DFT results

SnGeSiN₄ (Pm)
functional: DFT-PBE
smallest first-neighbour distance of tin: 1.995 Å
longest Sn–X distance (X = first-shell neighbor): 2.106 Å

Mn2SnMoO7 (Cm)
functional: DFT (LDA)
smallest first-neighbour distance of tin: 1.953 Å
longest Sn–X distance (X = first-shell neighbor): 2.249 Å

SnGeSiS₆ (Cc)
functional: DFT (r2SCAN)
smallest first-neighbour distance of tin: 2.400 Å
longest Sn–X distance (X = first-shell neighbor): 2.446 Å

ZrWSn₂S₈ (C2/m)
functional: DFT (r2SCAN)
smallest first-neighbour distance of tin: 2.595 Å
longest Sn–X distance (X = first-shell neighbor): 2.623 Å

ordered Sn₀.₅Ge₀.₅ (C2/m)
functional: DFT-PBEsol
smallest first-neighbour distance of tin: 2.841 Å
longest Sn–X distance (X = first-shell neighbor): 3.619 Å

SnGe₂Si₃N₈ (C2)
functional: DFT (r2SCAN)
smallest first-neighbour distance of tin: 1.980 Å
longest Sn–X distance (X = first-shell neighbor): 1.988 Å